Q: What does a mean-field microkinetic model on optB88-vdW//rev-vdW-DF2 (worse than guessing on published processes) give for thermal ALD of Rh on Rh(111) from [RhCl(PF3)2]2, then AlH3(N(CH3)3) (doses: 10 Pa for 2 s then 100 Pa for 10 s, with 5 s purges) (remark: this model missed its lab check; saturation is unsure, as dense layers rebuild the surface; unlimited, CVD-like growth from an endless supply of gas, off the film's composition, with solid C favoured; the co-reactant alone keeps depositing its own metal)?
A: The net GPC (Rh, 300 °C) is 81 atoms/nm² and the net GPC (Rh, 400 °C) is 84 atoms/nm².